formula & space group & theory & highest polar longitudinal frequency [cm-1] \\
\hline
AgInTeS & Cc, #9 & r2SCAN and r2SCAN+rVV10 & 325 \\